Pd4S in No. 114, (100) surface plane, thickness t = 10.1 Å
functional: MACE-MPA-0 (machine-learned potential)
surface energy: 1.3 J/m²

orthorhombic VCrO4, (110) surface plane, thickness t = 13.8 Å
functional: DFT (PBE)
remark: doubtful: it includes the strain energy of another functional's geometry
surface energy: 1.4 J/m²

omega-Ti, (10-10) surface plane, thickness t = 12.9 Å
functional: DFT-LDA
surface energy: 2.4 J/m²
experiment: Ti (phase not stated): mean surface energy 1.69 J/m² (solid-vapor, at the melting point)

AlGaNP in No. 160, (11-20) surface plane, thickness t = 3.5 Å
functional: PBE+D4
remark: doubtful: it includes the strain energy of another functional's geometry
surface energy: 0.7 J/m²

CuAgSrSi in No. 160, (11-20) surface plane, thickness t = 6.3 Å
functional: DFT (PBEsol)
remark: doubtful: it includes the strain energy of another functional's geometry
surface energy: 1.2 J/m²

rutile TiO2, (100) surface plane, thickness t = 6.9 Å
functional: rSCAN
remark: doubtful: it includes the strain energy of another functional's geometry
surface energy: 1.0 J/m²
experiment: TiO2 (rutile, P42/mnm): mean surface energy 2.2 J/m² (calorimetry)

ε-Ag3Sn in Pmmn, (100) surface, 7.3 Å film
functional: DFT (PBE)
surface energy: 0.6 J/m²

ZnK4As2 in No. 166, (11-20) surface plane, thickness t = 11.4 Å
functional: DFT (PBEsol)
surface energy: 0.3 J/m²

beta-TaNO in No. 14, (001) surface plane, thickness t = 10.1 Å
functional: BLYP
remark: doubtful: it includes the strain energy of another functional's geometry
surface energy: 1.1 J/m²

ordered Mg0.5Zn0.5O in No. 156, (11-20) surface plane, thickness t = 6.6 Å
functional: CHGNet 0.3.0 (machine-learned potential)
surface energy: 1.0 J/m²

HfGeTe4 in No. 36, (110) surface plane, thickness t = 11.5 Å
functional: PET-MAD-S 1.6 (machine-learned potential)
surface energy: 0.6 J/m²

PtZrSi2 in No. 31, (100) surface plane, thickness t = 6.1 Å
functional: DFT (PBE)
surface energy: 1.2 J/m²

Sn2SbCl in No. 166, (11-20) surface plane, thickness t = 4.5 Å
functional: PET-OMAD-S (machine-learned potential)
surface energy: 0.3 J/m²

Au in Fm-3m, (001) surface, 4.1 Å film
functional: PBE+D3
remark: doubtful: it includes the strain energy of another functional's geometry
surface energy: 2.0 J/m²
experiment: Au (fcc, Fm-3m): mean surface energy 1.4 J/m² (solid surface tension)

SiC in No. 156, (11-20) surface plane, thickness t = 9.3 Å
functional: Tersoff (force field)
surface energy: 2.3 J/m²
experiment: SiC (hexagonal, P63mc): mean surface energy 3 J/m²

GaNbC2 in P63mc, (10-10) surface, 5.9 Å film
functional: PET-OMat-S+D3(BJ) (machine-learned potential)
surface energy: 1.7 J/m²